Computed values

clean (001) face of TiSi2 in the C54 structure, surface Ti atom (bonded to H and 8 Si, and to C of the adsorbate; level with the adsorbate-free surface's top heavy atom) beside reacted Ta(NMe2)5 (split into C8H24N4Ta (on Si and Ti) and C2H6N (on Ti)), coverage 0.64 per nm²; r2SCAN ΔSCF on r2SCAN+rVV10 geometries (remark: its lab check passed, but had no case like this; the thin slab distorts; the surface is metastable, as it has a lower form; its calibration, in a metal, may not carry over; other products may be lower); BE(Ti 2p3/2) relative to the Fermi edge with single-line experimental calibration: 453.76 eV
(111) surface of TiN with a full NH overlayer where the next nitrogen layer would lie, surface Ti atom (bonded to 6 N; 1.1 Å below the surface's top heavy atom; one of 12 alike); RPBE ΔSCF on r2SCAN+rVV10 geometries (remark: its lab check passed, but had no case like this; an idealized termination; its calibration, in a metal, may not carry over); BE(Ti 2p3/2) relative to the Fermi edge with single-line experimental calibration: 454.87 eV
monoclinic HfO2(001) between TiN(111) electrodes, mean line of the regular Ti atoms inside the electrode in a stack; r2SCAN ΔSCF (remark: one small model of the interface); Ti 2p3/2 XPS peak position in binding energy (EF = 0, calibrated to one measured peak): 455.21 eV